Calculated properties

Formula & Symmetry & System & lab value & Method & Remark & Result \\
\hline
PPd5Sn & P4/mmm & - & - & DFT (r2SCAN) & - & density 10.37 g/cm³; energy above competing phases -34 meV/atom; cohesive energy 4.43 eV/atom; states at Fermi level 0.44 per eV per atom \\
AsLi4Sb3Sr4 & Pm & - & - & the study of doping limits (r2SCAN+rVV10, against HSE06's band edges) & - & p-type doping limit above the valence-band top -0.86 eV; n-type doping limit below the conduction-band bottom -0.24 eV \\
BaCuSb & P63/mmc & (10-10) surface & - & DFT (r2SCAN) & - & surface energy 0.61 J/m² \\
B10Mo7Nb2Ru & P1 & - & - & DFT (r2SCAN) & - & shear modulus 192 GPa; Young's modulus 476 GPa \\
Nb4S4Ta (01-15) surface & R3m & - & - & DFT (r2SCAN) & - & surface energy 1.24 J/m² \\
Ta2WMo2O14 & R-3m & - & - & r2SCAN+rVV10 & - & energy of formation -2.50 eV per atom \\
AlF6Sc & Fm-3m & - & - & DFT (r2SCAN) & - & bulk modulus 115 GPa \\
W9Re2N18 & P-62m & - & - & DFT (r2SCAN) & - & calculated band gap 0.00 eV \\
Ag6Ba2Cd8Pt3 (10-14) surface & R-3m & - & - & DFT (r2SCAN) & - & surface energy 0.85 J/m² \\
K2MgSiTe2S2 & P-421m & - & - & DFT (r2SCAN) & - & net moment 0.00 μB per atom \\
Ga4In20PdRh11Te4 (101) surface & Amm2 & - & - & DFT (r2SCAN) & - & surface energy 0.90 J/m² \\
LaPd2 & Cmcm & - & - & DFT (r2SCAN) & - & mean surface energy of the equilibrium shape 1.07 J/m²; share of the equilibrium shape on its main form of face 32 %; flatness of the equilibrium shape 1.17; elongation of the equilibrium shape 1.06; sphericity of the equilibrium shape 0.94; formation energy of a 5 nm particle -0.657 eV per atom \\
trigonal As2Mg3 & - & point defect H_i & - & the study of a defect (r2SCAN+rVV10, against HSE06's band edges) & - & defect's formation energy in mid-gap, under the growth that favours it 1.73 eV \\
O16RbSc3Ta2W2 (100) surface & P2/c & - & - & DFT (r2SCAN) & - & semilocal ionisation energy 3.32 eV; semilocal electron affinity -0.55 eV \\
BiN35Sb4 & P1 & - & - & r2SCAN+rVV10 & - & density 3.16 g/cm³; energy above competing phases 624 meV/atom; cohesive energy 3.94 eV/atom \\
AlCaLiSbSe2Sr & R-3m & - & - & hybrid DFT (HSE06) & - & calculated least direct gap 2.19 eV; calculated band gap with spin-orbit coupling 1.38 eV \\
CNTi2 (100) surface & I4_1/amd & - & - & DFT (r2SCAN) & - & work function 3.31 eV \\
filled skutterudite Fe4LaSb12 & - & - & - & DFT (r2SCAN) & - & largest atomic moment 1.13 μB; magnetisation 0.00 T; size of the spin polarisation at Fermi level 0.00 %; lead of parallel spins over the best other order -16 meV per magnetic atom \\
TeTl2 (0001) surface & P6_3/mmc & - & - & DFT (r2SCAN) & - & surface energy 0.10 J/m² \\
BaNiC2 & P4/nmm & - & - & DFT (r2SCAN) & - & energy of formation -0.13 eV per atom \\
GeS & P2_1/c & - & GeS (Pnma): cohesive energy 715 kJ/mol (heats of formation); GeS (amorphous): density 3.31 g/cm³ (red-brown form, specific gravity) & r2SCAN+rVV10 & - & density 4.03 g/cm³; cohesive energy 3.83 eV/atom \\
F6Ge10Se17 & C2 & - & - & r2SCAN+rVV10 & - & volume 25.9 Å³ per atom \\
Hf3Au4Sn4 & Pmn21 & (010) surface & - & DFT (r2SCAN) & - & work function 3.79 eV \\
Ge2Th (130) surface & Cmcm & - & - & DFT (r2SCAN) & - & surface energy 0.98 J/m² \\
phenakite-type Be2GeO4 & - & - & - & DFT (r2SCAN) & - & calculated band gap 4.96 eV \\
MnCo2Ir6 & Cmcm & - & - & DFT (r2SCAN) & - & net moment 0.07 μB per atom \\
AuO56P16Si7 & P-1 & - & - & DFT (r2SCAN) & - & energy of formation -2.36 eV per atom \\
MnMoO6Sr2 & P2_1/c & - & - & r2SCAN+U & - & net moment 0.00 μB per atom \\
AlGaO6Tb2 & P2_1/c & - & - & hybrid DFT (HSE06) & without LO-TO splitting & top optical phonon 715 cm⁻¹ \\
Ag2CdSiTeS3 & Cm & - & - & DFT (r2SCAN) & - & energy of formation -0.46 eV per atom \\
C9Ta10 (11-2) surface & C2/m & - & - & DFT (r2SCAN) & - & surface energy 1.74 J/m² \\
O8PSYZn & I-4m2 & - & - & hybrid DFT (HSE06) & - & calculated band gap 5.84 eV \\